First-principles data

Ruddlesden-Popper phase Sr5Ti4O13 with 2 Ba substituted for Sr in a cell of 2 formula units, lowest arrangement found, stress-free, space group Cc, the ideal Ruddlesden-Popper cell's axes a ≤ b by DFT-PBEsol (remark: the same calculation in PBEsol on the r2SCAN+rVV10 structure missed its lab check) => electronic contribution to the permittivity along a 5.87, optical dielectric constant along the b axis 5.87, electronic (ion-clamped) permittivity along c 5.70
diamond cubic Si in Fd-3m, Au–N defect pair (Au_Si–N_Si), net spin 1 μB at charge +1 and 2 μB at charge 0 by hybrid DFT (HSE06) (remark: the spin is unsure) => ΔQ in the one-dimensional configuration coordinate diagram (+1/0) 1.67 amu^½ Å, largest single-atom relaxation between charge states +1 and 0 0.10 Å